Formula & System & Method & Remark & Initial-state ΔBE(O 1s) vs. the O mean in the defect-free film [eV] & Change in the atom's initial-state O 1s binding energy on introducing the defect [eV] \\
\hline
amorphous indium gallium zinc oxide with an atomic ratio of In:Ga:Zn = 1:4:1 & O atom (bonded to 2 Ga and 2 Zn; to 1 Ga and 2 Zn without the defect; 3.75 Å from the defect) at an O vacancy holding one H (charge +1; as H on metal; the missing O was bonded to 1 In, 1 Ga and 1 Zn; nearest metals Ga at 2.1 Å, Zn at 2.1 Å, In at 2.7 Å, Ga at 2.7 Å and Zn at 3.1 Å) & r²SCAN & not checked against measurements; a learned potential made the glass; without the cell's charged background, about 0.2 eV higher per unit of positive charge; with the core hole its sign may differ & -0.39 & -0.01 \\